[DFT (r2SCAN)] NiAl (Pm-3m), in hydrostatic tension (remark: past the first instability in r2SCAN): distance between the Ni-Al neighbours that the load stretches most (at 10% mean linear strain) = 2.725 Å, distance between the Ni-Al neighbours that the load stretches most (at 12% mean linear strain) = 2.774 Å, distance between the Ni-Al neighbours that the load stretches most (at 14% mean linear strain) = 2.824 Å, distance between the Ni-Al neighbours that the load stretches most (at 16% mean linear strain) = 2.874 Å, distance between the Ni-Al neighbours that the load stretches most (at 18% mean linear strain) = 2.923 Å, distance between the Ni-Al neighbours that the load stretches most (at 20% mean linear strain) = 2.973 Å